Computed values

Crystal & Symmetry & Method & Remark & E$_{form}$ [eV atom⁻¹] \\
\hline
Sc$_6$NiGa$_5$ & Cmmm & PBEsol & - & -0.61 \\
Os$_4$Ga & I4/m & optPBE-vdW & - & 0.24 \\
HfTiN & P3m1 & PBEsol & - & -1.33 \\
HfCoAs & Pnma & PET-OMat-S (machine-learned potential) & - & -0.78 \\
Ta5W3 & Im-3m & vdW-DF3-opt2 & - & -0.07 \\
Gd3Ni3AlGa2 & Amm2 & r2SCAN & doubtful: it includes the strain energy of another functional's geometry & -0.58 \\
Nb$_3$B$_4$ & Immm & PET-OMat-S (machine-learned potential) & - & -0.76 \\
Au$_4$Ag & C2/m & SevenNet-l3i5 (machine-learned potential) & doubtful & -0.03 \\
B$_3$Si & Imma & PET-OMat-S (machine-learned potential) & - & -0.03 \\
HfZr5C2P2 & Amm2 & PET-OMAD-S (machine-learned potential) & - & -1.16 \\
Hf$_3$VN$_4$ & Pm$\bar{3}$m & r2SCAN & not the ground state & -1.77 \\
ordered AgAl$_{0.5}$Ga$_{0.5}$Se$_2$ & Pc & r2SCAN & - & -0.64 \\
Y$_2$CoZn & Fm$\bar{3}$m & HSE06 & doubtful: it includes the strain energy of another functional's geometry & -0.08 \\
AgAlSiTe$_2$Se$_2$ & C2 & r2SCAN & - & -0.45 \\
ordered PbSnSe$_{0.75}$Te$_{1.25}$ & Cm & r²SCAN+rVV10 & doubtful: it includes the strain energy of another functional's geometry & -0.44 \\
MgTl2SiSe4 & I-42m & LAK & doubtful: it includes the strain energy of another functional's geometry & -0.77 \\